shorted FeCAP made of (001)-oriented Pca21 Hf0.5Zr0.5O2 and Cu(111) electrodes, monodomain ordered-alloy ferroelectric 8 cation layers thick, fcc Cu constrained to its in-plane lattice, abrupt interfaces, polarization with respect to Fm-3m fluorite | r²SCAN+rVV10 (remark: the same calculation in HSE06 missed its lab check) | n-type Schottky barrier with polarisation pointing away from the interface: 2.03 eV | electron SBH at the interface on the head side of the polarization vector: 2.50 eV | p-type SBH (polarization away from the interface): 2.59 eV | hole SBH at the interface on the head side of the polarization vector: 2.13 eV
ferroelectric Pca2_1 ZrO2(001) film sandwiched between W-terminated WN(0001) electrodes under short-circuit conditions, 8 cation monolayers, single-domain state, abrupt contacts to NiAs-type WN strained onto the film, P defined relative to centrosymmetric cubic fluorite | spin-polarized r²SCAN+rVV10 on geometries relaxed without spin (remark: the same calculation in HSE06 missed its lab check; the electrode is strained by up to 6.8%) | n-type Schottky barrier with polarisation pointing away from the interface: 1.96 eV | electron SBH at the interface on the head side of the polarization vector: 1.89 eV | p-type SBH (polarization away from the interface): 2.48 eV | hole SBH at the interface on the head side of the polarization vector: 2.54 eV
RuO2/ZnO/RuO2 stack in short circuit ((0001)-oriented wurtzite film, O-terminated (101) electrodes), 8 cation planes thick, rutile RuO2 strained to fit the film, abrupt single-domain model | HSE06 band edges on the r²SCAN+rVV10 line-up (remark: this method missed its lab check; carriers spilled into the film in r2SCAN+rVV10, so barriers and fields reflect a pinned band edge, not the interface) | n-type Schottky barrier with polarisation pointing away from the interface: 1.42 eV | electron SBH at the interface on the head side of the polarization vector: 0.12 eV | p-type SBH (polarization away from the interface): 1.14 eV | hole SBH at the interface on the head side of the polarization vector: 2.45 eV
shorted FeCAP made of (001)-oriented Pca21 Hf0.5Zr0.5O2 and Mo(110) electrodes, 8 cation planes thick, ordered alloy, bcc Mo strained to fit the film, abrupt single-domain model, polarization counted from cubic fluorite, with 1/2 O added and 1/2 H added for each outermost cation at its top interface, polarized away from the top interface | PBEsol on r²SCAN+rVV10 geometries (remark: the same calculation in HSE06 missed its lab check) | n-type Schottky barrier with polarisation pointing away from the interface: 1.53 eV | electron SBH at the interface on the head side of the polarization vector: 1.18 eV | p-type SBH (polarization away from the interface): 2.49 eV | hole SBH at the interface on the head side of the polarization vector: 2.84 eV